First-principles data

| Formula | Symmetry | Theory | Remark | Energy of mixing from TiSn2S2Se4 and TiSn2S2Te4 in the C2/m structure [meV/atom] |
|---|---|---|---|---|
| TiSn2S2Te3Se | Cm | PET-OMat-S (machine-learned potential) | doubtful: it includes the strain energy of another functional's geometry | -9.000 |